Simulation summary

HSE predicts that AgZn2GaS2Se2 (Cm) has a theoretical smallest direct gap of 1.434 eV.